monoclinic KCoZrS₃ (space group P2₁/m, no. 11) | r2SCAN | spacing between the uppermost valence band and the next one of like spin 0.41 eV
orthorhombic RbLiNp₂S₄ (space group Cmcm, no. 63) | r2SCAN | spacing between the uppermost valence band and the next one of like spin 0.26 eV
monoclinic Ba₂Cu₂NpSe₅ (space group C2/m, no. 12) | r2SCAN+rVV10 | spacing between the uppermost valence band and the next one of like spin 0.01 eV
tetragonal K₃V₂Cl₇ (space group I4/mmm, no. 139) | r2SCAN+U+rVV10 | spacing between the uppermost valence band and the next one of like spin 0.00 eV
Y3NiAlS7 (space group P63) | r2SCAN | spacing between the uppermost valence band and the next one of like spin 0.00 eV
rhombohedral Mg₃Ni₃PtO₈ (space group R3̄m, no. 166) | r2SCAN+U | spacing between the uppermost valence band and the next one of like spin 0.00 eV
triclinic Mn₁₂O₇F₁₇ (space group P1, no. 1) | r2SCAN+U | spacing between the uppermost valence band and the next one of like spin 0.15 eV
monoclinic Li₂PbPuSe₄ (space group P2/m, no. 10) | r2SCAN | spacing between the uppermost valence band and the next one of like spin 0.00 eV
monoclinic K₂Y₂NpS₆ (space group C2/m, no. 12) | r2SCAN+rVV10 | spacing between the uppermost valence band and the next one of like spin 0.00 eV
triclinic CsAg₂SnCl₈ (space group P1̄, no. 2) | r2SCAN+rVV10 | spacing between the uppermost valence band and the next one of like spin 0.10 eV
Fe2Mo2O7(SeO3)2·H2O (space group C2/c) | r2SCAN+U | spacing between the uppermost valence band and the next one of like spin 0.00 eV
trigonal Mn₂AtBr₃ (space group P3̄m1, no. 164) | r2SCAN+U+rVV10 | spacing between the uppermost valence band and the next one of like spin 0.00 eV
monoclinic K₂Cu₂US₄ (space group C2/m, no. 12) | r2SCAN | spacing between the uppermost valence band and the next one of like spin 0.41 eV
monoclinic ZnCr₂O₆ (space group C2/m, no. 12) | r2SCAN+U | spacing between the uppermost valence band and the next one of like spin 0.25 eV
orthorhombic Cs₃U₂O₇ (space group Cmcm, no. 63) | r2SCAN+U | spacing between the uppermost valence band and the next one of like spin 0.00 eV | magnitude of the VBM offset between spin channels 0.71 eV
monoclinic MnCmTeO₆ (space group C2/c, no. 15) | r2SCAN+U | spacing between the uppermost valence band and the next one of like spin 0.01 eV